Calculations on an antipolar Pbca HfO₂ (210) slab in vacuum (8 cation layers) (indices for (a, b, c) = (10.0, 5.2, 5.0) Å, 6 H₂O(ads) per 73 Å² on each side) with one-shot HSE06 on r2SCAN+rVV10 orbitals and geometries (remark: not checked against measurements; sensitive to the arrangement of H) yield a shift in bulk-based ionization potential from the bare-slab value (averaged over both surfaces) of -0.01 eV. Calculations on the 6-cation-layer CeO₂(100) slab (fluorite, Fm-3m) in vacuum (NH groups replacing surface oxygen one for one, 1 per 29 Å² on each face) with one-shot HSE06 on r2SCAN+rVV10 orbitals and geometries (remark: not checked against measurements; sensitive to the arrangement of H) yield a shift in bulk-based ionization potential from the bare-slab value (averaged over both surfaces) of -0.71 eV.